DFT results

β-Si3N4 in P6_3/m, silicon vacancy, minimum-energy configuration at every charge state
functional: DFT-r2SCAN
remark: the supercell may bias an open shell's anisotropy; not checked against measurements
lowest principal value of the elastic dipole (positive if it expands the crystal) (charge 0): -10.2 eV
middle principal value of the elastic dipole (positive if it expands the crystal) (charge 0): 1.0 eV
highest principal value of the elastic dipole (positive if it expands the crystal) (charge 0): 3.2 eV